Computed values

LaGdO2 (space group R-3m)
functional: r2SCAN
formation enthalpy: -3.1 eV atom⁻¹

NaCu4As2 (space group R-3m)
functional: r²SCAN+rVV10
formation enthalpy: -0.2 eV atom⁻¹

Pd4Al3Ge (space group R3)
functional: r2SCAN
formation enthalpy: -0.8 eV atom⁻¹

NiPtO2 (space group R-3m)
functional: r2SCAN
formation enthalpy: -0.9 eV atom⁻¹

HgZnTeS (space group R3m)
functional: HSE06+D3
formation enthalpy: -0.4 eV atom⁻¹

Fe2Co3Ga (space group P-62m)
functional: r2SCAN
formation enthalpy: 0.0 eV atom⁻¹

Ba4Sn9Bi3 (space group P63/mmc)
functional: r²SCAN+rVV10
formation enthalpy: -0.6 eV atom⁻¹

Cu2CdGeTe2S2 (space group C2)
functional: r2SCAN
formation enthalpy: -0.3 eV atom⁻¹

HfPtAl (space group P-62m)
functional: r2SCAN
formation enthalpy: -1.1 eV atom⁻¹

Sr2Sc2Ge2O (space group I4/mmm)
functional: HSE06
formation enthalpy: -1.5 eV atom⁻¹

Fe3AlSi2 (space group P6/mmm)
functional: r2SCAN
formation enthalpy: -0.2 eV atom⁻¹

Pd5Te2 (space group C2/m)
functional: r2SCAN
formation enthalpy: -0.3 eV atom⁻¹

Er2Pd3In (space group P-3m1)
functional: r2SCAN
formation enthalpy: -0.9 eV atom⁻¹

R-Nb2O5 (space group C2/m)
functional: r2SCAN
formation enthalpy: -2.9 eV atom⁻¹
experimental value: Nb2O5 (phase not stated): formation enthalpy = -1901.6 kJ/mol (298 K)

Er2NCl2 (space group P-3m1)
functional: rev-vdW-DF2
formation enthalpy: -2.2 eV atom⁻¹

GaRh2V3O12 (space group P-1)
functional: r²SCAN+U
formation enthalpy: -1.9 eV atom⁻¹

SrPd5 (space group P6/mmm)
functional: r2SCAN
formation enthalpy: -0.4 eV atom⁻¹

Ba3V4O13 (space group C2/c)
functional: r2SCAN
formation enthalpy: -3.0 eV atom⁻¹

Nb2SiTe4 (space group P-1)
functional: r²SCAN+rVV10
formation enthalpy: -0.6 eV atom⁻¹

Ta4MoAs4 (space group I4/m)
functional: r2SCAN
formation enthalpy: -0.6 eV atom⁻¹

BaHgS2 (space group Pmc21)
functional: r²SCANh
formation enthalpy: -1.4 eV atom⁻¹

PtIrTe3 (space group R-3m)
functional: r²SCAN+D4
formation enthalpy: -0.3 eV atom⁻¹

Sc4S3 (space group R-3m)
functional: r2SCAN
formation enthalpy: -1.8 eV atom⁻¹

YMg2In3 (space group Cmmm)
functional: r2SCAN
formation enthalpy: -0.4 eV atom⁻¹